Computed values

Calculations on ZnIrLa (space group P-6m2) with PET-OMAD-S (machine-learned potential) (remark: without LO-TO splitting) yield a highest zone-center phonon frequency of 211 cm⁻¹.
With r²SCAN-L, we obtain for InAlCu2Nb8 (space group P422) a volume of 17 Å³ per atom.
With LDA, we obtain for PbRh4Li4Si3 (space group I4mm) (remark: doubtful: it includes the strain energy of another functional's geometry) a formation energy of -0.6 eV per atom.
With PET-OMat-S+D3(BJ) (machine-learned potential), we obtain for Mg6SrBa2N6 (space group P-31m) a formation energy of -0.8 eV per atom.
With GAM, we obtain for VTi3Zr2C6 (space group P4/mmm) a density of states within about 0.4 eV of the Fermi level of 0.308 states/eV per atom.
With optB88-vdW, we obtain for Zn2SnTl2Te4 (space group C2/m) (remark: doubtful: it includes the strain energy of another functional's geometry) a formation energy of -0.3 eV per atom.
Calculations on Ga2In2ScN5 (space group Imm2) with HSE06 yield a volume of 14 Å³ per atom.
With GGA-PBEsol, we obtain for Mg2TeS (space group Pm) a highest zone-centre vibration of the computed cell of 345.4 cm⁻¹ and an energy of mixing from MgS and MgTe in the R3m structure of 29.98 meV/atom.
Calculations on ZnRuTi2 (space group P4/mmm) (+2% axial strain in the [001] direction) with M06-SX yield a density of states within about 0.2 eV of the Fermi level of 0.147 states/eV per atom.
Calculations on Ti4Si3Ge (space group Cm) with PET-MAD-S 1.6 (machine-learned potential) yield a formation energy of -0.8 eV per atom.
Calculations on Ga2NAs (space group R3m) with PET-OMAD-S (machine-learned potential) yield an elastic constant C44 of 43.57 GPa, a Poisson's ratio (Hill average) of 0.321, a Vickers hardness (empirical estimate) of 5.821 GPa, a longitudinal speed of sound in a polycrystal of 5.061 km/s, a transverse speed of sound in a polycrystal of 2.599 km/s and an elastic Debye temperature of 339.6 K.
With GGA-PBEsol, we obtain for AgKH2F4 (space group I422) a mean electron effective mass of 0.54 electron masses.